Within r2SCAN+rVV10, C2H4 adsorbed on bare MgO(100) (coverage 0.71 per nm², intact) is found to have a closest-contact distance between adsorbate C and surface Mg atoms not bonded to each other of 2.91 Å, a largest Δd(C-C) on adsorption of 0.003 Å and a largest adsorption-induced change in C-H bond length of -0.001 Å.